Simulation summary

formula	space group	case	functional	remark	result
LuBi2FeO6	R-3	at 20 GPa	SCAN	-	magnetic moment 0.1 μB/atom
Al5P4As	I-4	-	HSE06	-	calculated band gap 2.2 eV
CuScHfTiO6	R3	-	r2SCAN	-	calculated band gap 1.4 eV
breithauptite (NiSb)	P6_3/mmc	-	LDA	-	density of states within about 0.2 eV of the Fermi level 0.477 states/eV per atom; mean Fermi velocity 6.335 10⁵ m/s
AuInMn3O8	Cm	-	PBE	doubtful: it includes the strain energy of another functional's geometry	formation energy -1.3 eV/atom
TiWO5	I4mm	-	PW91	-	calculated smallest direct gap 0.669 eV
Sn2SSe3	-	sheet	r2SCAN	doubtful: the cells may differ in a second way, such as a distortion that only some of them made, so their differences needn't come from the stated change	mean in-plane Young's modulus of the sheet 66.43 N/m
TlInClBr	P4mm	ε_[001] = +2%, uniaxial	PBE	-	lattice constant a 3.965 Å; lattice constant c 8.178 Å; density 5.612 g/cm³; mean distance to the nearest neighbour 3.252 Å; shortest distance from Cl to its first shell of neighbours 3.211 Å; longest distance from Cl to its first shell of neighbours 4.093 Å
VReSe2S2	-	sheet	r2SCAN	doubtful	electron affinity 4.4 eV
Ga5Al3Se8	P3m1	(0001) plane strained biaxially by -1%	PBE+D3(BJ)	-	lowest optical phonon at the zone centre (negative if imaginary) 13.36 cm⁻¹
Bi3Te2Se	P3m1	ε_[1-100] = -4.5%, uniaxial	LDA	-	energy relative to the unstrained cell 11.66 meV/atom; uniaxial stress, positive in tension -2.575 GPa
TlScSSe	R3m	-	PBEsol	-	calculated band gap 0.5 eV